Simulation summary

Within DFT (r2SCAN), a (110)-oriented surface of orthorhombic RuFeIr4 intermetallic [Pmmm, orthorhombic] (film 8.7 angstroms in thickness) (remark: doubtful: it includes the strain energy of another functional's geometry) is found to have a γ_surf of 2.36 J m-2.